Calculated properties

At the optB88-vdW on rev-vdW-DF2 geometries level, an ordered monolayer of the carboxylic acid C3H6O2 (R-COOH → RCOO* + H*, R = ethyl, H* on a surface anion) on wurtzite ZnO, clean (10-10) surface (4.47 molecules per nm², 3 per cell) (remark: this kind of calculation missed its lab check; such changes were mostly too negative) shows a Φ_coated − Φ_uncoated (step in E_vac at zero band bending) of -0.53 eV. At the rev-vdW-DF2 level, a bilayer of SnSSe (S-Sn-Se from the bottom) on PtSe2 sliding from AbC AcB to AbC BaC stacking (sites lettered from the bottom, anions in capitals, strained to a common lattice) (remark: not checked against measurements; rough, as the gap is nearly or fully closed) shows a change in electrostatic potential difference across the slab (vacuum above minus vacuum below) of -248.1 mV and a 2D switchable OOP polarization (half the absolute change in dipole moment per area) of 1.098 pC/m. According to DFT-HSE06, Zr on Al's site next to a vacancy of N in wurtzite AlN (P63mc) (charge +1, spin 1/2, about Cs symmetry, nucleus: Al with 4 N at 1.88 to 1.96 Å, 4.75 Å from the atom with the most spin) (remark: the isotropic part lacks core polarization) has an aluminum-27 A-tensor principal value closest to zero of 6.30 MHz, an intermediate-magnitude principal value of the ²⁷Al hyperfine tensor of 6.38 MHz and a largest-magnitude principal value of the ²⁷Al hyperfine tensor of 9.18 MHz. According to r²SCAN + T-matrix and Boltzmann transport, a substitutional Mo impurity at the In site (Mo(In)) in zinc-blende indium monoarsenide (charge +1, 2 unpaired electrons, no free-carrier scattering, 1e20 defects/cm³, 300 K, relaxation-time approximation) (remark: this method missed its lab check on dopants that give free carriers; the defect's scattering is probably a little low; leaves out scattering by the defect's spin or reorientation; the host's gap nearly or wholly closes in this functional) has a phonon frequency f_50 at 50% of the accumulated κph of 1.0 THz and a phonon mean-free-path threshold below which 50% of heat conduction occurs of 380 nm. At the HISS level, interstitial Ag in alpha-Al2O3 (R-3c) (net spin 1 μB at charge 0 and 0 μB at charge -1, in a metastable form at charge 0) (remark: one charge is never the lowest (negative U); such values missed their lab check) shows a spectral width of the emission at T = 0 K (h⁺ capture, initial q = -1) of 0.65 eV. According to DD-PBE0 on HSE06 geometries, a Ti–H defect pair (Ti(Hf)–H(i)) in ferroelectric orthorhombic hafnium(IV) oxide (charge 0, spin 1/2, about C1 symmetry, nucleus: Hf with 7 O at 2.05 to 2.30 Å, 3.37 Å from the atom with the most spin) (remark: hardly checked against measurements for such a metal; the electron may be partly the host's own; the isotropic part lacks core polarization) has an A_iso(¹⁷⁷Hf) of 4.93 MHz and an axial part (A∥ − A_iso)/2 of the ¹⁷⁷Hf hyperfine tensor of 0.21 MHz. According to r²SCAN molecular dynamics, the recoil ejection of TiO2 from the surface of initially bare TiN(100) slab with O in place of N at 5.6 per nm² (kick along the outward normal to the group TiO2 as a whole with ligands that it shared with its neighbours, which has 3 Ti-N and 8 O-Ti bonds to the surface and whose Ti lies 0.27 Å below the highest atom, 0.71 nm² cell at 0 K, one trajectory after a recoil of 17.42 eV) has a PE gain (t = 79.86 fs) of 12.86 eV, a PE gain (t = 99.89 fs) of 12.52 eV and a PE gain (t = 122.47 fs) of 13.47 eV. At the PBE0-D3(BJ) level, the gas-phase reaction Hf(NCO)(OMe)3 → Hf(OMe)3 + NCO (remark: not checked against measurements) shows a ΔS_rxn at 298 K and 1 bar of 182 J/(mol K). At the r²SCAN+rVV10 level, a neutral In atom on Al's site in AlSb(110) clean surface (1.61 nm² cell) shows a Bader partial charge on indium in the outermost atomic layer of 0.49 e, a Bader charge of the In atom in the second atomic layer of 0.49 e, a q_Bader(In), third atomic layer of 0.50 e, a q_Bader(In), fourth atomic layer of 0.52 e and an In Bader charge, sixth atomic layer of 0.52 e. According to DFT-r2SCAN, an O atom (bonded to 4 In; 3.96 Å from the defect) at interstitial H (charge -1; as a hydroxyl; nearest metals In at 2.6 Å, In at 2.7 Å, In at 2.8 Å, In at 2.8 Å and In at 2.9 Å) in amorphous form of In2O3 (remark: not checked against measurements; a learned potential made the glass; metals trap two of the electrons, and in HSE06 such forms are almost never as stable as charge +1; includes a lasting rearrangement of the glass; without the cell's charged background, about 0.2 eV higher per unit of positive charge; with the core hole its sign may differ) has an initial-state O 1s core-level shift (CLS) from the mean O binding energy in the defect-free film of -0.43 eV and an initial-state O 1s core-level shift (CLS) from the same atom's binding energy in the pristine structure of -0.18 eV. According to r²SCAN with a full core hole, an O atom (neighbours Ga at 1.85 Å (which has 5 O), Ga at 1.88 Å (5 O), Ga at 1.94 Å (4 O); 2.62 Å from the defect) at an O vacancy (charge 0; the missing O was bonded to 3 Ga; nearest metals Ga at 1.5 Å, Ga at 1.6 Å, Ga at 2.1 Å, Ga at 3.3 Å and Ga at 3.4 Å) in amorphous indium-gallium oxide (1:5 In:Ga) (1 eV broadening, energy scale calibrated to ZnO's measured peak) (remark: such values missed their lab check; a learned potential made the glass) has an O K-edge XANES peak energy (peak 5 of 5) of 545.0 eV. At the DFT-HSE06 level, a B–B defect pair (B(N)–B(N)) in h-boron nitride (at the measured lattice, charge +1, spin 1/2, about Cs symmetry, nucleus: B with 1 N at 1.33 Å and 2 B at 1.56 to 1.57 Å, 1.56 Å from the atom with the most spin) (remark: in a test radical the isotropic part was over 25% off the all-electron value) shows a principal ¹¹B hyperfine coupling constant of smallest magnitude of 3.71 MHz, a principal ¹¹B hyperfine coupling constant with the second-largest absolute value of -13.1 MHz, a largest-magnitude principal value of the ¹¹B hyperfine tensor of -16.3 MHz and a core-polarization correction to the ¹¹B Fermi-contact hyperfine coupling of -8.45 MHz. According to HSE06 ΔSCF on r²SCAN geometries, a random atom in amorphous In-Ga-Zn oxide (In:Ga:Zn = 1:1:2) (defect-free) (remark: not checked against measurements; a learned potential made the glass) has an average In 3d chemical shift from the mean indium binding energy in the defect-free film (16 sites) of -0.12 eV, an In 3d core-level shift (CLS) from the mean In 3d BE of the defect-free film, minimum across 16 sites of -0.62 eV, a maximum ΔEB(In 3d) over 16 sites, referenced to the mean for In in the defect-free film of 0.27 eV, an In 3d ΔBE spread (1σ over 16 sites) of 0.24 eV, an In 3d ⟨ΔEb⟩ over the 5 sites with bonds to 5 O (zero at the mean In binding energy of the film without defects) of 0.06 eV and an In 3d ⟨ΔEb⟩ over the 11 sites with bonds to 6 O (zero at the mean In binding energy of the film without defects) of -0.20 eV. At the transition-state theory on rev-vdW-DF2//r²SCAN+rVV10 level, the reaction La-O-H* + LaCp3 → La-O-La(C5H5)2* + CpH (next cycle's ligand exchange; following O-H* + LaCp3 → O-La(C5H5)2* + CpH and then O-La(C5H5)2* + H2O → O-La(C5H5)(OH)* + CpH and then O-La(C5H5)(OH)* + H2O → O-La(OH)2* + CpH; the grafted La is bonded to two O and two OH of the surface) on low-cristobalite SiO2(101) carrying 4.9 single (Q³) SiOH groups per 100 Å² (1.63 nm² cell) (remark: r2SCAN+rVV10 missed its lab check on barriers; a higher saddle may lie on the way; the reference surface relaxed to a lower form; the starting fragment isn't quite the equation's) shows a log10(k/s⁻¹) from the adsorbed state at 100 °C of 3.7, a log10(k/s⁻¹) from the adsorbed state at 200 °C of 5.7, a log10(k/s⁻¹) from the adsorbed state at 300 °C of 6.9 and a log10(k/s⁻¹) from the adsorbed state at 400 °C of 7.9. According to TASK on r²SCAN geometries, MgZnO2 (Pmc2₁) with 6.25% Al substitution for Zn (1.3×10²¹ cm⁻³) (ordered alloy, periodic array of neutral dopants, at the undoped r2SCAN lattice, no spin-orbit coupling) (remark: the same calculation in HSE06 missed its lab check) has a theoretical doping-induced change in the separation of the host-like conduction and valence band edges of -0.073 eV. According to DFT-r2SCAN, a Zn atom (bonded to 4 O; 3.32 Å from the defect) at an O vacancy holding one H (charge +1; as H on metal; the missing O was bonded to 1 Ga and 2 Zn; nearest metals Zn at 1.8 Å, Ga at 1.8 Å, Ga at 2.8 Å, Zn at 2.9 Å and Zn at 3.4 Å) in amorphous mixed oxide of indium, gallium and zinc in the atomic proportions 1:3:6 (remark: not checked against measurements; a learned potential made the glass; without the cell's charged background, about 0.2 eV higher per unit of positive charge; with the core hole its sign may differ) has an initial-state Zn 1s core-level shift (CLS) from the mean Zn binding energy in the defect-free film of -0.22 eV and an initial-state Zn 1s core-level shift (CLS) from the same atom's binding energy in the pristine structure of 0.02 eV.